Computed values

PET-MAD-S 1.6 (machine-learned potential) predicts that cubic OsYNaH$_{6}$ (F-43m, no. 216) has a frequency of the lowest Γ-point optical mode (negative values denote imaginary frequencies) of 150.5 cm-1.
r²SCAN gives CdSb2 (I4122) (-0.75% biaxial strain in the (110) plane) a frequency of the lowest Γ-point optical mode (negative values denote imaginary frequencies) of 37.28 cm-1.
PET-OMat-S (machine-learned potential) gives monoclinic ordered BaMg$_{0.5}$Cd$_{0.5}$Zn$_{2}$Au$_{2}$ (C2/m, no. 12) (on the lattice of Ba2MgInAu4Zn4) a frequency of the lowest Γ-point optical mode (negative values denote imaginary frequencies) of 40.77 cm-1.
HSE gives cubic ordered RbCl$_{0.25}$Br$_{0.75}$ (Pm-3m, no. 221) (+2.4% uniaxial strain along [110]) a frequency of the lowest Γ-point optical mode (negative values denote imaginary frequencies) of 32.84 cm-1.
MACE-MPA-0 (machine-learned potential) predicts that hexagonal RuMg$_{3}$ (P6$_{3}$/mmc, no. 194) has a frequency of the lowest Γ-point optical mode (negative values denote imaginary frequencies) of 73.76 cm-1.
r²SCAN predicts that hexagonal ordered SrAgP$_{0.5}$As$_{0.5}$ (P-6m2, no. 187) (at 2 GPa) has a frequency of the lowest Γ-point optical mode (negative values denote imaginary frequencies) of 65.87 cm-1.
GGA-PBEsol gives trigonal ordered Ba$_{0.5}$Ca$_{0.5}$ZnAg (P-3m1, no. 164) a frequency of the lowest Γ-point optical mode (negative values denote imaginary frequencies) of 58.67 cm-1, a phonon-limited basal-plane resistivity at 300 K of 24.66 μΩ·cm, a c-axis electron-phonon resistivity at 300 K of 88.75 μΩ·cm, an electron-phonon coupling constant λ of 0.535 and a mean free path of electrons at 300 K of 4.900 nm.
r²SCAN gives tetragonal YBaF$_{5}$ (P4/mmm, no. 123) (-0.75% biaxial strain in the (001) plane) a frequency of the lowest Γ-point optical mode (negative values denote imaginary frequencies) of 94.69 cm-1, a mean electronic dielectric constant ε$_{∞}$ of 2.553, a n$_{∞}$ (orientational average) of 1.598 and a birefringence (n$_{e}$ − n$_{o}$) of -0.023.
HSE gives tetragonal Zn$_{2}$Ru$_{2}$YC (P4/mmm, no. 123) a frequency of the lowest Γ-point optical mode (negative values denote imaginary frequencies) of 111.3 cm-1.
BEEF-vdW predicts that inverse Heusler CoFe$_{2}$Ge has a frequency of the lowest Γ-point optical mode (negative values denote imaginary frequencies) of 208.3 cm-1.
LDA gives cubic SnNiLuLi (F-43m, no. 216) (+2% biaxial strain in the (001) plane) a frequency of the lowest Γ-point optical mode (negative values denote imaginary frequencies) of 141.2 cm-1.
r²SCAN predicts that tetragonal AgLi$_{2}$NaI$_{4}$ (I-42m, no. 121) (-4.5% uniaxial strain along [110], other dimensions held) has a frequency of the lowest Γ-point optical mode (negative values denote imaginary frequencies) of 29.62 cm-1, a mean electronic dielectric constant ε$_{∞}$ of 3.279 and a n$_{∞}$ (orientational average) of 1.811.
GGA-PBEsol gives tetragonal InTaZr$_{2}$ (P4/mmm, no. 123) a frequency of the lowest Γ-point optical mode (negative values denote imaginary frequencies) of 117.2 cm-1, a phonon-limited basal-plane resistivity at 300 K of 38.36 μΩ·cm, a c-axis electron-phonon resistivity at 300 K of 119.4 μΩ·cm, an electron-phonon coupling constant λ of 0.876 and a mean free path of electrons at 300 K of 2.457 nm.
r²SCAN predicts that monoclinic Rb$_{5}$HBr$_{3}$F (Cm, no. 8) (on the lattice of Cs5HBr3F) has a frequency of the lowest Γ-point optical mode (negative values denote imaginary frequencies) of -60.50 cm-1, a mean electronic dielectric constant ε$_{∞}$ of 2.239 and a n$_{∞}$ (orientational average) of 1.496.
GGA-PBEsol gives hexagonal NbTi$_{5}$ (P-62m, no. 189) a frequency of the lowest Γ-point optical mode (negative values denote imaginary frequencies) of 35.39 cm-1.
PET-OMat-S (machine-learned potential) gives rhombohedral Al$_{3}$B$_{2}$As$_{5}$ (R3m, no. 160) (-1.2% biaxial strain in the (10-10) plane) a frequency of the lowest Γ-point optical mode (negative values denote imaginary frequencies) of 49.79 cm-1.